crystal; symmetry; case; functional; remark; result
overlayer of HfO2 on (001)-oriented InP terminated by indium atoms; -; "O atom (bonded to 3 Hf at 2.10 to 2.12 Å; 5.2 Å into the amorphous HfO2 from the interface) in a stack"; HSE06 ΔSCF; "atoms' shifts narrowly missed their lab check; one small model of the interface"; O 1s binding energy shift relative to the average inside the amorphous HfO2 0.45 eV
a-In-Ga-O (cation ratio In:Ga = 1:5); -; "O atom (bonded to 1 In and 2 Ga; to 2 In and 2 Ga without the defect; 2.45 Å from the defect) at an O vacancy (charge +2; the missing O was bonded to 1 In and 3 Ga; nearest metals In at 2.0 Å, Ga at 2.2 Å, Ga at 2.4 Å, Ga at 2.8 Å and Ga at 3.3 Å)"; DFT-r2SCAN; "such values missed their lab check; a learned potential made the glass; includes a lasting rearrangement of the glass"; "¹⁷O quadrupolar coupling constant C_Q 4.25 MHz; asymmetry parameter η of the electric field gradient tensor 0.86"
amorphous In-Ga-Zn oxide (In:Ga:Zn = 4:1:1); -; "O atom (bonded to 1 In, 1 Ga and 1 Zn; 3.94 Å from the defect) at an O vacancy holding one H (charge -1; as H on metal; the missing O was bonded to 3 In and 1 Ga; nearest metals In at 2.2 Å, In at 2.2 Å, Ga at 2.6 Å, In at 2.9 Å and In at 3.0 Å)"; HSE06 on r2SCAN geometries; "such values missed their lab check; a learned potential made the glass; metals trap two of the electrons, and in HSE06 such forms are almost never as stable as charge +1; includes a lasting rearrangement of the glass"; ¹⁷O quadrupolar coupling constant C_Q 5.07 MHz
HfSe2 monolayer supported on a polar α-In2Se3-like Ga2Se3 monolayer; -; 1×1 on 1×1, polar layer lattice-matched by strain and polarized toward HfSe2, contact on its tetrahedral side; r2SCAN+rVV10; "not checked against measurements; rough, as the gap is nearly or fully closed"; "VB offset (positive when the HfSe2 edge lies above the polar layer's) -0.862 eV; vacuum-aligned VBM of HfSe2 (vacuum taken below the polar layer) -7.171 eV; CBM of HfSe2 relative to the CBM of the polar layer -1.387 eV; vacuum-aligned CBM of HfSe2 (vacuum reference below the polar layer) -6.243 eV"
reaction Mo((CH3)3CN)* → Mo* + (CH3)3CN* on Mo(110) precovered with 10.7 O per nm²; -; surface cell area 1.12 nm²; harmonic transition-state theory on rev-vdW-DF2; "this method missed its lab check on clean surfaces' barriers; the layer rearranges into a higher form than its reference, and a lower one may exist; the layer has a lower arrangement that the search missed; no saddle, and the path may rise further"; "log10 of the forward rate coefficient in s⁻¹ at 200 °C 8.9; log10 of the forward rate coefficient in s⁻¹ at 300 °C 9.4; log10 of the forward rate coefficient in s⁻¹ at 400 °C 9.8"
C at the Rh Σ3 (111)[1-10] symmetric tilt GB (fcc); -; solute coverage of one atom per 0.75 nm²; DFT-r2SCAN; "only its sign was checked against measurements; the host has moments that may be an artifact"; "Rice-Wang ΔW_sep per solute, most favorable free-surface site on either side of the fracture (< 0 embrittling) -0.75 eV; change in work of separation per unit area (solute at its most stable site on either fracture surface) -0.16 J/m^2"
V_O in amorphous Ga-Zn-O (Ga:Zn = 1:5 at. ratio); -; -; HISS; "a learned potential made the glass; not checked against measurements; in r2SCAN it would probably ionise first at most sites; a larger cell would probably lower r2SCAN's barrier at most sites"; site-to-site spread (SD) of the lowest single-jump vacancy barrier, q = 0 0.71 eV
gas-phase dissociative ionization e⁻ + AlCl2(OtBu) → AlCl2⁺ + OtBu + 2 e⁻; -; -; ωB97M-V//ωB97X-D3(BJ); not checked against measurements; thermochemical onset at 0 K 12.72 eV
bare W(110) surface versus an amorphous Si3N4 surface with 4.3 NH2 per nm² and 4.3 NH per nm²; -; "initial uptake of tetrakis(dimethylamido)hafnium after the inhibitor iodoethane (100 Pa; a full layer wherever it stays), precursor pressure at the surface 10 Pa"; transition-state theory on r2SCAN+rVV10 (no better than guessing on published processes); "this method missed its lab check on sticking probabilities; first steps on ideal surfaces, not a film's selectivity; one patch of a glass that a learned potential made; the limits are for a further step that takes 1 s or no time; the slab has a lower form; this approach missed its lab check on selectivity; uptake on W(110) may be too high"; "lower bound on the uptake rate on W(110) relative to that on Si3N4 at 150 °C, as log10 -14.7; lower bound on the uptake rate on W(110) relative to that on Si3N4 at 250 °C, as log10 -12.3; lower bound on the uptake rate on W(110) relative to that on Si3N4 at 350 °C, as log10 -10.4; log10(uptake rate on W(110) / uptake rate on Si3N4) at 150 °C, upper limit -10.6; log10(uptake rate on W(110) / uptake rate on Si3N4) at 250 °C, upper limit -9.0; log10(uptake rate on W(110) / uptake rate on Si3N4) at 350 °C, upper limit -7.7"
orthorhombic copper disulfide (CuS2); No. 58; (001)-oriented single crystal, current direction [100], completely diffuse boundary scattering at the surfaces; r2SCAN + a Boltzmann size-effect model; "not checked against measurements; its bulk resistivity comes from a calculation that missed its lab check"; "thin-film resistivity at 295 K and 5 nm thickness 27.2 μΩ cm; thin-film resistivity at 295 K and 10 nm thickness 21.9 μΩ cm; thin-film resistivity at 295 K and 20 nm thickness 19.3 μΩ cm"
the gas-phase reaction TeHF → Te + HF; -; -; CCSD(T)//PBE0-D3(BJ); "not checked against measurements; the products need a change of spin"; HTS − H_reactants at 298 K, single step 183.9 kJ/mol
gas-phase abstraction Ru(EtCp)(dmpd) + H → Ru(cyclo[C(CHCH3)CHCHCHCH])(dmpd) + H2; -; dmpd: 2,4-dimethylpentadienyl; ωB97X-D3(BJ); -; "bond length r(C–H) (reactant 1, reacting bond) 1.10 Å; Mayer bond order (MBO) of the reactive C–H bond in the first reactant 0.94; Hirshfeld stockholder charge of the first reactant's ruthenium atom 0.34 e; Hirshfeld charge of the reaction-site C atom in the first reactant -0.07 e"